First-principles data

Q: What does ωB97M-V/SMD//B3LYP-D4 give for H3PO4-mediated Si–O bond hydrolysis in SiH(GeH3)2–OH (SiGe cluster model) in water (3 additional explicit water molecules, 1 M etchant, associative mechanism) (remark: this method missed its lab check)?
A: The electronic complexation energy (reactant complex minus separated reactants) is -42.9 kJ mol⁻¹, the TS1 electronic energy relative to infinitely separated reactants (Si-O bond forming, 2 H transfers) is 8.5 kJ mol⁻¹, the electronic energy of the adduct intermediate relative to the separated reactants is -2.4 kJ mol⁻¹, the electronic energy of TS2 (Si-O bond cleavage and H transfer) relative to the separated reactants is -0.8 kJ mol⁻¹ and the ΔE_el(separated reactants → product complex) is -41.7 kJ mol⁻¹.

Q: What does PBEsol on HSE06 geometries give for the complex formed by a substitutional silicon impurity at the indium site and the indium vacancy in indium monophosphide (charge -1, spin 1/2, about C1 symmetry, nucleus: P with 4 In at 2.56 to 2.57 Å, 4.09 Å from the atom with the most spin)?
A: The site spin magnetisation (Voronoi-cell integration) is 0.047 electrons.

Task: estimate the rev-vdW-DF2 result for NbCl5/CoSi2(111), clean surface, Si-Co-Si trilayer termination (coverage 0.91 per nm², reacted: split into NbCl3 (on Co and Si) and 2 × Cl (on Si), 2 Nb-Cl bonds opened) (remark: not checked against measurements; other products may be lower).
Answer: reactive adsorption energy relative to the gas-phase molecule (negative = exothermic) -2.57 eV

Task: estimate the r2SCAN meta-GGA result for an In atom (bonded to 5 O at 2.00 to 2.31 Å) in amorphous In-Ga-Zn-O (In:Ga:Zn = 10:1:1) (non-defective cell, melt-quench realization 7) (remark: such values missed their lab check, which had only other elements; a learned potential made the glass).
Answer: indium-115 quadrupolar coupling C_Q -351 MHz and electric field gradient asymmetry parameter 0.36

Q: What does HSE06 ΔSCF on r2SCAN+rVV10 geometries give for a V atom (in C6H18N3V; bonded to 3 N, and to O of the surface) of the adsorbed product of the step O-H* + V(NMe2)4 → O-V(NMe2)3* + HNMe2 on (101) face of alpha-cristobalite SiO2 carrying 4.9 hydroxyls per square nanometre as single silanols (coverage = 0.61/nm2) (remark: its lab check passed, but had no case like this; its calibration, in a metal, may not carry over; the product may have lower forms; about the mean of a spin-split line; less sure for a transition metal in a compound)?
A: The V 2p3/2 binding energy (referenced to the vacuum level of the adsorbate-free surface, calibrated to one measured line) is 519.78 eV.

Task: estimate the r2SCAN on r2SCAN+rVV10 geometries result for an O atom (in C5HF6O2; bonded to C, and to Hf of the surface; one of 2 alike) of reacted hexafluoroacetylacetone (enol) (split into C5HF6O2 (on Hf) and H (on O)) on (001) facet of monoclinic-phase HfO2, fluorinated to 7.6 bridging F per nm² (coverage = 0.95/nm2) (remark: one of several forms of this termination; the surface is metastable, as it has a lower form; other products may be lower).
Answer: Bader charge on O in the ground state -1.22 e, net Bader charge of the core-ionized oxygen atom, core-hole charge included -0.73 e, change in adsorbate Bader electron population from the ground state to the core-hole state (overestimates electron transfer) 0.18 and spread of the O 1s initial-state shifts across like atoms (highest minus lowest) 0.17 eV

Task: estimate the ωB97M-V/SMD//B3LYP-D4 result for the wet chemical oxidation of the Si-Ge bond in SiGe (cluster model SiH2(GeH3)-GeH3) by HO2⁻ in water (without extra explicit H₂O, c(etchant) = 1 mol/L, stepwise oxidation route) (remark: this method missed its lab check; another path, with a much lower barrier, may be taken instead; with so few waters the barrier may be far off; ωB97M-V's barriers for Ge and SiGe are far above those from measured etch rates).
Answer: free energy of activation ΔG_act (25 °C, max. rise from reactants or any prior minimum) 34.0 kJ mol⁻¹ and base-10 logarithm of the per-bond Eyring rate in s⁻¹ at 25 °C and an etchant concentration of 1 mol L⁻¹ 6.8

Task: estimate the ωB97M-V/SMD//B3LYP-D4 result for the aqueous cleavage of the Si-C bond of Si(OH)3-CH3 (a cluster model of a low-k organosilicate) by HF (no further explicit waters, etchant at 1 mol/L, associative path) (remark: this method missed its lab check).
Answer: electronic complexation energy (reactant complex minus separated reactants) -30.0 kJ mol⁻¹, E_el(TS1) − E_el(separated reactants) for Si–F bond formation with H transfer 54.5 kJ mol⁻¹, electronic energy of the adduct intermediate relative to the separated reactants 7.6 kJ mol⁻¹, electronic energy of TS2 (Si-C bond cleavage and H transfer) relative to the separated reactants 121.4 kJ mol⁻¹ and ΔE_el(separated reactants → product complex) -140.7 kJ mol⁻¹